DFT results

r²SCAN+rVV10 predicts that an unsupported 6-cation-layer ZrO2 (010) slab cleaved from the monoclinic P21/c phase (with 2 × (O replaced by NH) on each face per 27 Å² cell) (remark: not checked against measurements) has a surface formation energy (mean of both faces, relative to the crystal and free NH3 and H2O at 0 K) of 2.89 J m⁻², an energy with respect to the bulk monoclinic (P21/c) phase and isolated NH3 and H2O molecules at 0 K of 806.3 meV per cation and a ΔE per O → NH substitution vs. the bare slab (NH3 in, H2O out, negative if favorable) of 1.079 eV.

r²SCAN+rVV10 gives a free-standing (101) film of 12 cation layers cut from polar orthorhombic (Pca21) Hf0.5Zr0.5O2 (polar axis c, Hf and Zr in alternate planes, with 3 H2O taken up on each face and 1 × (H⁺ taken off on the positive face and H⁺ added on the negative face) per 37 Å² cell) (remark: not checked against measurements) a surface formation energy (mean of both faces, relative to the crystal and free H2O at 0 K) of -0.09 J m⁻², a total energy referenced to the bulk monoclinic (P21/c) crystal and isolated H2O molecules at T = 0 K of 22.2 meV per cation, a parent bulk phase energy with the monoclinic (P21/c) bulk set to zero of 38.7 meV per cation and an energy change per cell on H2O uptake, relative to the bare film (negative if favourable) of -11.084 eV.

r²SCAN+rVV10 gives a substrate-free HfO2 film 8 cation layers thick, cut parallel to the (100) plane of the tetragonal P42/nmc crystal (indexed on a 3.6 × 3.6 × 5.2 Å cell, with 2 × (O replaced by 2 F) on each face per 37 Å² cell) (remark: not checked against measurements; it may have no barrier to the lower form; only metastable) a surface formation energy (mean of both faces, relative to the crystal and free HF and H2O at 0 K) of -0.26 J m⁻², an energy with respect to the bulk monoclinic (P21/c) phase and isolated HF and H2O molecules at 0 K of 52.9 meV per cation, an E − E_min (E_min: lowest energy found for this film) of 54 meV per cation and a magnitude of the vacuum potential step across the slab of 0.00 eV.

r²SCAN+rVV10 gives an unsupported (110) slab of rutile TiO2 (space group P42/mnm) containing 4 cation layers (in-plane lattice relaxed, with areas as cut, bare) (remark: not checked against measurements) a surface formation energy (mean of both faces) of 0.82 J m⁻² and a magnitude of the vacuum potential step across the slab of 0.00 eV.